Calculated properties

[SevenNet-l3i5 (machine-learned potential)] Ta2Ti3C2N3 (No. 156) (remark: without LO-TO splitting): ω_max(Γ) = 704 cm⁻¹
[HSE12s] cubic double perovskite Sr2MnTeO6 (remark: not the ground state): electron effective mass m* = 0.34 m0
[PET-OMAD-S (machine-learned potential)] In2Ga2BAs5 (I-4m2): B_0 = 67 GPa
[B3LYP] ZnLi2SiS4 (No. 31): calculated band gap = 4.46 eV [experiment: ZnLi2SiS4 (orthorhombic): band gap 3.9 eV]